Calculated properties

Q: What does PBEsol give for MgSc2Te4 (space group Ama2)?
A: The E_f is -0.83 eV atom⁻¹.

Experimentally, SrZrO3 (Pnma) has a = 4.088 Å (on the paper's own axes). Experimentally, unstrained SrZrO3 (Pnma) has a density of 5.48 g/cm³.
Q: What does HSE06 give for SrZrO3 (space group Pnma) (+2.4% uniaxial strain along [100])?
A: The a is 5.966 angstrom, the length of lattice vector b is 8.157 angstrom, the c-axis length is 5.732 angstrom, the density is 5.402 g/cm^3, the average nearest-neighbor distance is 2.180 angstrom and the shortest O–neighbor distance in the first coordination shell is 2.087 angstrom.

Q: What does B1WC give for Hg3CdS2Se2 (space group #35) (in the unit cell of Hg3ZnS2Se2) (remark: doubtful: the run may have ended in a false, metastable or unconverged electronic or spin state)?
A: The median photon energy hν for optical transitions is 3.499 eV.

Q: What does SOGGA11 give for W4VB6 (space group #65) (in the unit cell of Ta4VB6)?
A: The N(E) within ~0.4 eV of EF is 0.474 states/eV per atom.

Q: What does r2SCAN give for Co5Al2 (space group #166)?
A: The net spin moment is 1.09 μB per atom.

Q: What does HSE06 give for YRu3AlSb (space group P-6m2) (remark: doubtful)?
A: The volume is 17.9 Å³ per atom.

Q: What does SevenNet-l3i5+D3(BJ) (machine-learned potential) give for BaPb2GaO4F (space group #140) (remark: without LO-TO splitting)?
A: The highest optical phonon frequency at Γ is 596 cm⁻¹.

Task: estimate the MS2 result for YbAu3B2 (space group #191) (remark: doubtful: it includes the strain energy of another functional's geometry).
Answer: E_f 0.13 eV atom⁻¹

Task: estimate the WC result for Rb2GeBr4 (space group I4/mmm).
Answer: GH 7.54 GPa, E_VRH 19.98 GPa, c11 46.35 GPa, c12 4.36 GPa and c13 8.76 GPa

Q: What does PET-OMat-S (machine-learned potential) give for Lu3NiGa2Mg3 (space group #189)?
A: The c44 is 59.62 GPa, the polycrystalline Poisson's ratio ν (Hill average) is 0.280, the aggregate compressional wave velocity VP is 3.922 km s⁻¹, the shear sound speed (polycrystalline) is 2.168 km s⁻¹ and the θD from the mean sound velocity is 261.5 K.

Task: estimate the HISS result for Hf4NbC5 (space group #87).
Answer: volume 12.1 Å³ per atom

Task: estimate the optPBE-vdW result for Zr6IrSe2 (space group #189).
Answer: volume 20.4 Å³ per atom

Q: What does r2SCAN give for ordered NbW0.5Mo2.5 (space group #44)?
A: The N(E) within ~0.2 eV of EF is 0.449 states/eV per atom.

Q: What does RPA@r²SCAN give for bcc wolfram?
A: The energy relative to the Pm-3n phase is -131.7 meV/atom.

Q: What does optB88-vdW give for La3CP (space group #63) (remark: doubtful: it includes the strain energy of another functional's geometry)?
A: The E_f is -0.71 eV atom⁻¹.

Q: What does rev-vdW-DF2 give for Ti2ZnBr4 (space group #12)?
A: The volume is 27.5 Å³ per atom.

Q: What does vdW-DF3-opt2 give for TiSnSe4O12 (space group #2)?
A: The theoretical Eg is 2.73 eV.

Q: What does PBEsol give for Zr6Ge2N (space group #162) ((11-20)-plane biaxial strain: -2%)?
A: The volume is 19.6 Å³ per atom.

Task: estimate the HSE12 result for Lu6O3N2 (space group #12) ((100)-plane biaxial strain: +0.75%).
Answer: N(E) within ~0.4 eV of EF 0.272 states/eV per atom

Q: What does LDA give for BaSeBr (space group #71)?
A: The theoretical Eg is 1.56 eV.

Task: estimate the SevenNet-0 (machine-learned potential) result for Mn4N (tetramanganese nitride) (space group #221).
Answer: incompressibility 245 GPa

Q: What does HSE06+D3 give for C7H4F2Se (space group #11) (at 1 GPa)?
A: The a is 4.042 angstrom, the length of lattice vector b is 12.47 angstrom, the c-axis length is 7.044 angstrom, the density is 1.927 g/cm^3, the average nearest-neighbor distance is 1.233 angstrom and the shortest Se–neighbor distance in the first coordination shell is 1.813 angstrom.

Task: estimate the LDA result for hexagonal tungsten silicide (space group #180) (+2% strain applied along the [0001] axis) (remark: doubtful: the gap is so narrow that the bands may be crossed or inverted).
Answer: theoretical lowest direct band-gap energy E_dir 0.650 eV

Task: estimate the r2SCAN result for Ba4Si2N4Br2ICl (space group P1) (on the lattice of Ba4C2N4Br2ICl).
Answer: theoretical lowest direct band-gap energy E_dir 2.934 eV